Calculated properties

formula & theory & remark & result \\
\hline
MoN/InAs(001) Schottky junction & r2SCAN with HSE06 band edges & this method failed a lab check: a barrier's change between two contacts on one III–V crystal; this method failed a lab check: a barrier's change between two nitrides or other such compounds on Si or Ge & electron Schottky barrier -0.67 eV; hole Schottky barrier 0.92 eV \\
K on CdS(0001) & r2SCAN with HSE06 band edges & this method failed a lab check: a barrier's change between two contacts on one III–V crystal; this method failed a lab check: a barrier's change between two nitrides or other such compounds on Si or Ge & electron Schottky barrier -0.13 eV; hole Schottky barrier 2.30 eV \\
Mg/GaAs(110) Schottky junction & r²SCAN & - & interfacial energy per unit area (γ$_{int}$) -0.18 J/m2 \\
Fm-3m CaF2(111) on Cmcm CaSO4(001) & r2SCAN+rVV10 & - & W$_{sep}$ 0.56 J/m2; minimum atom–atom distance between film and substrate 2.23 Å; interface dipole -0.59 eV \\